At the derived from the filling of voids (a learned potential's choice of filling) level, V6ScO8 in I-42m (element: Li) shows a gravimetric capacity when filled with Li of 55 mAh/g. At the DFT (r2SCAN) level, GdAlO3 (gadolinium aluminate) in R-3c shows a crystal density of 7.49 g cm⁻³ and an energy of cohesion of 6.80 eV atom⁻¹. Experimentally, GdAlO3 (perovskite, Pnma) has a density of 7.44 g/cm³. According to r2SCAN+rVV10, RuCuO5 in P2/m has a maximum magnetic moment on an individual atom of 1.16 μ_B, a μ_0M_s of 0.00 T and a magnitude of the spin polarization at the Fermi level of 0.00 %. At the r2SCAN+U+rVV10 level, V2ScO6 in Cm shows a G of 31 GPa and a Young modulus of 78 GPa. At the r2SCAN+U level, Fe3Mg8Cu9Sb4O27 in Cm shows a crystal density of 5.15 g cm⁻³ and a formation energy with respect to competing phases of 30 meV/atom. According to DFT (r2SCAN), the (100) face of Li2SiO3 (lithium metasilicate) in Cmc21 has a surface energy σ of 0.7 J m-2. At the HSE06+D3 level, Bi4As2S3 in Pnma shows an E_f of -0.2 eV atom⁻¹. According to r2SCAN+U, Fe9NiAgF30 in P-1 has an atomic volume of 14 Å³ per atom.